DFT results

formula & space group & case & functional & result \\
\hline
hexagonal Mo1 Pt1 S2 Se2 & P$\bar{6}$m2, no. 187 & - & DFT-LDA & electronic density of states near the Fermi level (within about 0.2 eV) 0.530 states/eV per atom \\
monoclinic AuGa$_2$AlSb$_4$ (gold gallium aluminum antimonide) & C2/m, no. 12 & - & r2SCAN meta-GGA & mean atomic volume 24 Å³ per atom \\
Hf3S3Se2Te & P3m1 & +2.25% biaxial strain in the (0001) plane & HISS & calculated minimum direct energy gap 1.039 eV \\
hexagonal BaCuSi (barium copper silicide) & P$\bar{6}$m2, no. 187 & - & DFT (PBEsol) & mean atomic volume 24 Å³ per atom \\